Task: estimate the DFT (PBE) result for Ti<sub>3</sub>CoB<sub>8</sub> (space group P6/mmm).
Answer: formation energy -0.81 eV per atom

Q: What does TPSS give for Ge<sub>3</sub>HfO<sub>8</sub> (space group C2/m) (remark: doubtful: it includes the strain energy of another functional's geometry)?
A: The formation energy is -2.14 eV per atom.